| Formula | Symmetry | System | Method | Remark | Minimum resonant phonon-scattering frequency, sharp or broad, from the phase shifts δ(ω) [THz] |
|---|---|---|---|---|---|
| 3C-silicon carbide | F-43m, #216 | Ge_Si defect, uncharged | PBEsol (partly with r²SCAN force constants) + T-matrix | not checked against measurements | 6.4 |
| rock-salt magnesium oxide | - | Bi_Mg defect, defect charge of +3 | HSE06 (partly with r²SCAN force constants) + T-matrix | not checked against measurements; the defect's scattering is probably a little low; a charged defect's resonance can depend on the cell's size | 3.8 |
| rhombohedral ZnInGaO₄ (indium gallium zinc oxide) | R3m, #160 | Mgᵢ defect, ordered structure, +2 charge state | HSE06 (partly with r²SCAN force constants) + T-matrix | not checked against measurements; the defect's scattering is probably a little low; a charged defect's resonance can depend on the cell's size; the real, disordered material conducts heat much less well | 2.6 |
| cubic C (carbon) | Fd-3m, #227 | W_C defect, q = +1, spin S = 1/2 | HSE06 (partly with r²SCAN force constants) + T-matrix | not checked against measurements; leaves out scattering by the defect's spin or reorientation; rough, as its electronic state depends on the k-points; the force constants are rough | 3.5 |
| monoclinic hafnium oxide | - | Mg_Hf defect, q = +1, spin S = 1/2 | HSE06 (partly with r²SCAN force constants) + T-matrix | not checked against measurements; the defect's scattering is probably a little low; a charged defect's resonance can depend on the cell's size; leaves out scattering by the defect's spin or reorientation; the host's anharmonic force constants fit less well than usual | 4.4 |
| diamond cubic silicon | - | Se_Si defect, defect charge of +2 | HSE06 (partly with r²SCAN force constants) + T-matrix | not checked against measurements; from a small supercell, whose images affect the defect strongly | 7.1 |
| diamond-cubic germanium | - | Li_Ge defect, defect charge -1, spin magnetic moment 2 μB | PBEsol (partly with r²SCAN force constants) + T-matrix | not checked against measurements; leaves out scattering by the defect's spin or reorientation; rough, as its electronic state depends on the k-points; the host's gap nearly or wholly closes in this functional; rough, as an atom is too loosely held to be harmonic | 1.2 |
| beta-gallium oxide | - | Pd_Ga defect, octahedral Ga site, +1 charge state | HSE06 (partly with r²SCAN force constants) + T-matrix | not checked against measurements; the defect's scattering is probably a little low; a charged defect's resonance can depend on the cell's size | 5.0 |
| wurtzite gallium nitride | - | Clᵢ defect, defect charge of +1 | PBEsol (partly with r²SCAN force constants) + T-matrix | not checked against measurements; the defect's scattering is probably a little low; a charged defect's resonance can depend on the cell's size | 2.2 |
| wurtzite zinc oxide | - | Li_Zn defect, defect charge of -1 | r²SCAN + T-matrix | not checked against measurements; the defect's scattering is probably a little low; a charged defect's resonance can depend on the cell's size | 5.5 |